Within HSE06 on r2SCAN geometries, a Zn atom (bonded to 4 O; to 5 O without the defect; 3.48 Å from the defect) at an O vacancy (charge +2; the missing O was bonded to 2 In and 2 Zn; nearest metals In at 1.6 Å, Zn at 2.8 Å, In at 2.8 Å, Zn at 3.2 Å and Zn at 3.2 Å) in amorphous indium-zinc oxide (1:3 In:Zn) (remark: such values missed their lab check; a learned potential made the glass; includes a lasting rearrangement of the glass) is found to have an electric quadrupole interaction constant C_Q(⁶⁷Zn) of -15.4 MHz.